Computed values

When the La_Y defect in intermetallic YPtSn [#157] (1 in every 9 substituted) is calculated with DFT-LDA (remark: doubtful: it includes the strain energy of another functional's geometry), the substitution energy is 0.3 eV.
When the neutral Vac_Sc defect in intermetallic BaSc2Pt2 [#139] (25-atom supercell) is calculated with r2SCAN meta-GGA, the mean outward shift of the defect site's first shell of neighbours is 0.244 Å and the largest shift of a host atom is 0.245 Å.